- 4H-silicon carbide, Be_C, 4H polytype, quasi-cubic (k) C site, charge +4, Be relaxed off the site, like an interstitial beside a vacancy: HSE06 (partly with r²SCAN force constants) + T-matrix (remark: not checked against measurements; the defect's scattering is probably a little low; a charged defect's resonance can depend on the cell's size; from a small supercell, whose images affect the defect strongly) lowest resonant phonon-scattering frequency (sharp or broad, from the scattering phase shifts) 4.4 THz